CaEr2Te4 [P2/m, No. 10] was studied in r2SCAN+rVV10 (remark: 4f moments left out), where its magnetic moment equals 0.0 μB per atom.
Within r2SCAN+rVV10, Th6Mn23-type Lu6Fe23 is found to have a magnetic moment of 1.9 μB per atom.
Within DFT (r2SCAN), Y4Al3Si [Imm2, No. 44] (remark: the magnetic order is undecided) is found to have a magnetic moment of 0.0 μB per atom.
CrPt2 [P4/mmm] was studied in DFT (r2SCAN), where its magnetic moment equals 0.0 μB per atom.